First-principles data

With r²SCAN+D4, we obtain for NbHf2Te2 (I4/mmm, #139) a D_calc of 9.61 g/cm^3, a signed distance to the hull of all other phases (positive above) of -37 meV atom⁻¹ and an electronic DOS g(EF) of 0.43 per eV per atom.
Calculations on ScMg2Cl7 (C2/m, #12) with PET-MAD corrected by r²SCAN+rVV10 yield a latent heat of melting per unit mass of 313 kJ/kg.
With r2SCAN, we obtain for Ti3N4 (C2/m) a volume of 11 A^3/atom.
Calculations on AlPtLa (P21/m, #11) (temperature: 1200) with PET-MAD, by classical dynamics at 300 K yield a linear expansion coefficient α at 300 K from uMLIP molecular dynamics of 14.7 ×10⁻⁶ K⁻¹.
Calculations on AlFePd2 (I4/mmm, #139) with r2SCAN yield a D_calc of 8.74 g/cm^3, a signed distance to the hull of all other phases (positive above) of 117 meV atom⁻¹, a cohesive energy (E_coh) of 4.62 eV per atom and an electronic DOS g(EF) of 0.57 per eV per atom.
With HSE06, we obtain for SrIn2P2 (P63/mmc) a computed minimum direct energy gap of 0.94 eV.
Calculations on orthorhombic MnLaO3 (double counting: following, kelvin: 600) with PBEsol+DMFT at 600 K yield a magnetic-ion contribution to the states at the poorer edge of the DMFT gap (0 if there is no gap or a wide band sets it) of 0.0 %.
Calculations on CrCoB2 (Pmc21) with PBE yield a magnetic moment per atom of 0.0 μB/atom.
With PBEsol, we obtain for V5KSe8 (C2/m, #12) a D_calc of 5.94 g/cm^3 and an electronic DOS g(EF) of 0.50 per eV per atom.
With HSE06, we obtain for BaSn(BO3)2 (R-3c) a computed band gap Eg of 5.7 eV.
Calculations on ZnMnF4 (P21/c) with r²SCAN+U yield a D_calc of 4.41 g/cm^3 and a signed distance to the hull of all other phases (positive above) of 3 meV atom⁻¹.
With r²SCAN+rVV10, we obtain for FeOCl (Pmmn, #59) a largest atomic magnetic moment of 3.73 μ_B, a net magnetization of 0.00 T and a magnetic energy difference ΔE = E_other − EFM (lowest-energy other order) of -183 meV per magnetic atom.
Calculations on HfEu2O4 (Cmce, #64) with r2SCAN yield a volume of 15 A^3/atom.
Calculations on Ni4ZrP2 (P42/mnm, #136) with PBE yield a computed band gap Eg of 0.0 eV.
With r²SCAN+rVV10, we obtain for PdCs3Sb (Cmcm, #63) a volume of 45 A^3/atom.
With PBE, we obtain for WScBa2O6 (Fm-3m, #225) a computed band gap Eg of 0.0 eV.